{"compound": "isolated neutral Ni–Zn diatomic system", "system": "lowest electronic state found, relative to the separate atoms", "method": "scalar-relativistic CCSD(T)", "remark": "not checked against measurements", "pair potential V(r) at r = 1.3 Å [eV]": 21.74, "pair potential V(r) at r = 1.4 Å [eV]": 13.32, "pair potential V(r) at r = 1.5 Å [eV]": 8.137, "pair potential V(r) at r = 1.6 Å [eV]": 4.916, "pair potential V(r) at r = 1.8 Å [eV]": 1.680, "pair potential V(r) at r = 2 Å [eV]": 0.215}
{"compound": "amorphous multicomponent oxide with In, Ga and Zn cations in a mole ratio of 3:1:2", "system": "O atom (bonded to 2 In, 1 Ga and 2 Zn; to 2 In, 1 Ga and 1 Zn without the defect; 2.86 Å from the defect) at interstitial H (charge -1; as H on metal; nearest metals Ga at 1.6 Å, Zn at 2.1 Å, In at 3.1 Å, Zn at 3.2 Å and In at 3.3 Å)", "method": "HSE06 on r2SCAN geometries", "remark": "such values missed their lab check; a learned potential made the glass; usually not the lowest form at this charge; includes a lasting rearrangement of the glass", "C_Q (e²qQ/h) of ¹⁷O [MHz]": -3.82}
{"compound": "HNEt2 adsorbed on bare NiAl(110)", "system": "coverage 1.08 per nm², intact", "method": "r2SCAN+rVV10", "remark": "this method missed its lab check", "E_slab+ads − E_slab − E_ads,free [eV]": -1.22}
{"compound": "MoOF₄ on H-precovered Mo(110) (10.7 H/nm²)", "system": "1.12 nm² cell", "method": "rev-vdW-DF2", "nearest-neighbour distance from adsorbate Mo to surface Mo [Å]": 2.66, "shortest interfacial F–Mo bond, adsorbate F to surface Mo [Å]": 2.10, "shortest interfacial O–Mo bond, adsorbate O to surface Mo [Å]": 2.07, "maximum Mo–F bond distance in the adsorbate [Å]": 2.04, "d(Mo–O) in the adsorbate [Å]": 2.07}
{"compound": "Ru(cyclo[CH2CHCHCHCHCH])(PhEt) adsorbed on Ru(10-15)", "system": "PhEt: ethylbenzene", "method": "rev-vdW-DF2", "remark": "this method missed its lab check; some starts fell apart, so it may be short-lived", "formation energy with Ru(s), CH₄(g) and H₂(g) as reference states [eV]": 9.51}
{"compound": "GaN", "space_group": "P6₃mc, #186", "system": "interstitial Mg at the threading screw (c-type) dislocation, Burgers vector [0001], line along [0001], lowest core structure found, one defect per 10.4 Å of line", "method": "DFT (r2SCAN)", "remark": "this method missed its lab check in Si; the core shifts or is rebuilt, so it depends on the defects' spacing", "segregation energy from the bulk (charge state +2) to the dislocation core (charge state 0), Fermi level at mid-gap, sign chosen so that positive means attraction [eV]": 2.53, "binding energy to the dislocation in charge state +2 (positive = attractive) [eV]": 2.14}
{"compound": "polar orthorhombic Pca2₁ Hf₀.₅Zr₀.₅O₂ with La on an Hf site paired with a vacant O site at the 180° domain wall on (100)", "system": "with the tetragonal pattern reversed and the polar layers in register, cations ordered in planes that alternate along c, charge +1, defect at (0, 0, 0) and (-0.25, -0.25, -0.25) of the non-polar parent's cell, 3-fold O site, one defect per 51 Å² of wall, wall moving with oxygen crossing the cation plane", "method": "LDA on r2SCAN+rVV10 geometries", "remark": "not checked against measurements", "DW migration barrier, defect-free, same wall area [eV]": 0.138}
{"compound": "c-In₂O₃", "system": "indium-site iron (FeIn), charge +1, spin 2, on the In site with 6 O at a mean 2.19 Å, about C2 symmetry, nucleus: O with 3 In at 2.14 to 2.22 Å and 1 Fe at 2.15 Å, 2.15 Å from the atom with the most spin, mean of 2 alike", "method": "r2SCAN on HSE06 geometries", "¹⁷O quadrupolar coupling constant CQ [MHz]": 2.08, "N↑ − N↓ in the atom's Voronoi cell [electrons]": 0.145}
{"compound": "amorphous Ta2O5 with 4.7 OH per nm²", "system": "(cyclopentadienyl)trimethoxohafnium adsorbed, 1.27 nm² cell", "method": "transition-state theory on HSE06-D3(BJ)//r2SCAN+rVV10", "remark": "not checked against measurements; includes a rearrangement of the surface; one patch of a glass that a learned potential made; the slab has a lower form", "Arrhenius activation energy of molecular desorption at 250 °C [eV]": 2.20, "log10 k_des (k_des in s⁻¹) for desorption of the intact molecule at 150 °C": -1.7, "log10 k_des (k_des in s⁻¹) for desorption of the intact molecule at 250 °C": 3.3, "log10 k_des (k_des in s⁻¹) for desorption of the intact molecule at 350 °C": 6.7, "log10 k_des (k_des in s⁻¹) for desorption of the intact molecule at 450 °C": 9.2}
{"compound": "V_O near the a-HfO₂/a-InGaZnO₄ interface", "system": "1.5 Å into the amorphous HfO2 from interface 2, total charge +2, reaction: among the atoms of H in the O vacancy + H on a nearby anion, a step that breaks Hf-O, Hf-O, Hf-O and O-H and forms Hf-O, Hf-O and O-H", "method": "DFT (r2SCAN)", "remark": "one path at one site in one model; a more direct path may be much lower; not checked against measurements", "activation energy of the forward reaction [eV]": 1.34, "reverse barrier [eV]": 1.30}
{"compound": "AlAs", "space_group": "F-43m", "system": "coherent twin boundary on (111), a rotation twin, under 2% tensile biaxial strain in the plane", "method": "DFT (r2SCAN)", "remark": "not checked against measurements", "fault energy per unit area [mJ/m²]": 17.2}
{"compound": "one Pb atom on free-standing graphene with a four-atom hole (one C and its three neighbours) whose 6 rim atoms each carry one H", "method": "RPBE on r2SCAN+rVV10 geometries", "remark": "not checked against measurements", "cross-layer diffusion barrier starting at the landing site [eV]": 1.52}
{"compound": "otherwise hydrogen-covered silicon (110) face", "system": "band of the Si-H stretch of SiH bonded to three Si (3 modes per cell) at the reacting site after the step SiHCl3(g) → SiHCl2* + Cl* (at two bonded surface atoms (bare Si and bare Si)), 1.3 nm² cell", "method": "DFT-PBEsol", "remark": "not checked against measurements; the product may have lower forms; rough, from few k-points", "IIR per cell (in-plane, x + y) [km/mol]": 120}
{"compound": "hydroxylated monoclinic ZrO2(-111), with 4.5 bridging OH per nm²", "system": "tetrakis(tert-butoxo)hafnium adsorbed, 1.33 nm² cell, gas at 10 Pa", "method": "transition-state theory on HSE06-D3(BJ)//r2SCAN+rVV10", "remark": "not checked against measurements; includes a rearrangement of the surface", "log10 θeq of the intact molecule at 250 °C, neglecting reactions": 0.0}
{"compound": "Cu (111), bare", "system": "RuO4 adsorbed on a full inhibitor layer of pyrrole (bound by pyrrole → C4H4N* + ½ H2; 4.0 per nm²), less one molecule per cell,, 1.48 nm² cell", "method": "optB88-vdW//r2SCAN+rVV10", "remark": "not checked against measurements", "molecular E_ads, negative for exothermic adsorption [eV]": -2.76}
{"compound": "wurtzite Al0.67Sc0.33N with Ga on 16.7% of the cation sites", "system": "(0001) film at -1% biaxial strain, one quasi-random Al24Sc16Ga8N48 cell", "method": "DFT (r2SCAN)", "remark": "not checked against measurements", "unit-cell dimension a [Å]": 3.240, "c [Å]": 5.123}
{"compound": "α-Al₂O₃", "space_group": "R3̄c, #167", "system": "aluminum vacancy (VAl), net spin 3 μB at charge +2 and 2 μB at charge +1", "method": "DD-r2SCAN", "remark": "the same atoms are lower as another defect", "charge-state transition level (2+/+) referenced to the VBM [eV]": 1.78, "charge-state transition level (2+/+) under the CBM [eV]": 8.37}
{"compound": "nitrided SiO2 on Si0.75Ge0.25(110) strained to Si", "system": "Ge atom (bonded to 3 Si at 2.37 to 2.40 Å and 1 Ge at 2.44 Å; 2.6 Å into the Si0.75Ge0.25 from the interface) in a stack", "method": "hybrid DFT (HSE06)", "remark": "one small model of the interface", "net charge on Ge from ground-state IAO population analysis [e]": -0.07}
{"compound": "Si(nPr)(OMe)3 adsorbed on amorphous SiO2 with 4.1 F per nm²", "system": "coverage 0.69 per nm², intact", "method": "r2SCAN+rVV10", "remark": "one small patch, and a learned potential made the glass; the surface is metastable, as it has a lower form", "net QTAIM charge of the adsorbate [e]": 0.03, "adsorption-induced vacuum level shift [eV]": -0.32}
{"compound": "HBr/β-Ga₂O₃(010) (reconstructed, initially bare, HBr coverage 10.2 nm⁻²)", "system": "1.37 nm² cell", "method": "r2SCAN+rVV10", "remark": "a rebuilt layer, which a real surface needn't reach", "change in vacuum level on surface modification, aligned to the potential in the slab interior [eV]": 0.21}
{"compound": "reaction in which HF₂⁻, accompanied by NH₄⁺, splits the Si–N bond of the silicon nitride model fragment Si(OH)₃-NHSiH₃ in an aqueous medium", "system": "3 further explicit waters, etchant at 1 mol/L, its parts already together, associative path", "method": "PBE0-D3(BJ)/SMD//B3LYP-D4", "remark": "this method missed its lab check", "Gibbs free energy of the reactant complex relative to the separated reactants at 25 °C [kJ/mol]": 3.5, "G_rel of the 1st TS (forming Si–F bond, 25 °C, zero at separated reactants) [kJ/mol]": 52.5, "ΔG of the first intermediate (adduct) vs. separated reactants at 25 °C [kJ/mol]": 31.2, "ΔG‡(TS2, H transfer) measured from the separated reactants at 25 °C [kJ/mol]": 40.4, "G_rel of intermediate 2 (adduct, 25 °C, reference: reactants at infinite separation) [kJ/mol]": 3.9, "free energy of the product complex with respect to the isolated reactants at 25 °C [kJ/mol]": -29.2}
{"compound": "F interstitial in amorphous In-Zn-O (In:Zn = 1:5)", "system": "at a site where it rests at charge -1 as a fluoride ion, with F bonded to Zn at 1.95 Å, Zn at 2.04 Å, Zn at 2.10 Å, Fermi level at the conduction band minimum, against ½F2", "method": "DD-PBE0", "remark": "a learned potential made the glass; not checked against measurements; one site in one model", "formation energy at charge -1 [eV]": -2.92}
{"compound": "surface reaction RhH(PF₃)₂(ads) + H(ads) → Rh(PF₃)₂(ads) + H₂(ads) on Rh(111)", "method": "harmonic transition-state theory on optB88-vdW//rev-vdW-DF2", "remark": "the same calculation in rev-vdW-DF2 missed its lab check on barriers; the barrier may be far too high, as the path may not begin at the reactant's lowest pose; no saddle was found on the path", "lg(k_rev/s⁻¹) at 300 °C, site-normalised, unit coverages": 13.1}
{"compound": "monoclinic HfO₂", "system": "pair made of oxygen-site carbon and hydrogen at an interstitial site (C_O–Hᵢ), on the O site with 3 Hf neighbours at a mean 2.08 Å, net spin 1 μB at charge +2 and 0 μB at charge +1", "method": "DFT (r2SCAN)", "remark": "it has rearranged away from the named sites; one charge is never the lowest (negative U); this method missed its lab check", "charge-state transition level (2+/+) referenced to the VBM [eV]": 1.74, "charge-state transition level (2+/+) under the CBM [eV]": 2.85}
{"compound": "bare (0001)-oriented cobalt surface", "system": "ordered monolayer of the phosphonic acid C12H27O3P (R-PO(OH)2 → RPO3* + H2, R = dodecyl), 3.17 molecules per nm², 1 per cell", "method": "rev-vdW-DF2", "remark": "this kind of calculation missed its lab check; such changes were mostly too negative", "change in work function after coating (Δφ) [eV]": -1.06}
{"compound": "bare TiN(100) surface", "system": "Ti atom (bonded to 4 Cl, and to N of the surface) of intact adsorbed TiCl4, coverage 0.86 per nm²", "method": "PBEsol ΔSCF on r2SCAN+rVV10 geometries", "remark": "its lab check passed, but had no case like this; its calibration, in a metal, may not carry over; less sure for a transition metal in a compound", "binding energy of the Ti 2p3/2 photoemission line (zero at the Fermi level, calibrated using one measured line) [eV]": 454.84}
{"compound": "the gas-phase ion-pair formation e⁻ + SiCl2BrI → SiCl2I⁺ + Br⁻ + e⁻", "method": "r2SCAN-D4//ωB97X-D3(BJ)", "remark": "not checked against measurements", "thermochemical reaction threshold ΔE(0 K) [eV]": 8.07}
{"compound": "CH₃I/Al₃Ti(110) (Al-terminated)", "method": "rev-vdW-DF2", "remark": "this method missed its lab check", "chemisorption or physisorption energy (negative if bound) [eV]": -0.44, "reaction energy to form it from the gases CH₄, HI and H₂ [eV]": 0.22}
{"compound": "isolated neutral C–F diatomic system", "system": "lowest electronic state found, positive if the F end is positive", "method": "scalar-relativistic r2SCAN", "electric dipole moment μ(r = 0.25 Å) [D]": -0.99, "electric dipole moment μ(r = 0.3 Å) [D]": -1.11, "electric dipole moment μ(r = 0.35 Å) [D]": -2.70, "electric dipole moment μ(r = 0.4 Å) [D]": -2.73, "electric dipole moment μ(r = 0.45 Å) [D]": -3.08, "electric dipole moment μ(r = 0.5 Å) [D]": -3.33}
{"compound": "gaseous Sn(NMe2)4⁻", "system": "doublet, anion of: tetrakis(dimethylamido)tin (TDMASn)", "method": "ωB97X-D3(BJ)", "shortest distance from the central tin atom to a ligand nitrogen atom [Å]": 2.069, "maximum Sn–N distance (central atom to ligand) [Å]": 2.199, "narrowest N–Sn–N angle [°]": 91, "largest nitrogen–tin–nitrogen bond angle [°]": 166}
{"compound": "gaseous NbMe5", "system": "name: pentamethylniobium", "method": "ωB97X-D3(BJ)", "zero point energy (ZPE) [eV]": 4.794}
{"compound": "GaInZnO₄", "space_group": "R3m, #160", "system": "indium-site titanium (TiIn)", "method": "DFT (r2SCAN)", "number of unpaired electrons (q = +1)": 0.0, "number of unpaired electrons (q = 0)": 1}